Formula & Space group & Method & Density of states within about 0.2 eV of the Fermi level [states/eV per atom] & Mean Fermi velocity [10⁵ m/s] & Shear modulus (Hill average) [GPa] & Young's modulus (Hill average) [GPa] & Elastic constant C11 [GPa] & Elastic constant C12 [GPa] \\
\hline
BaZnNiGa & R3m & PBEsol & 0.652 & 4.176 & 15.90 & 43.52 & 117.4 & 49.77 \\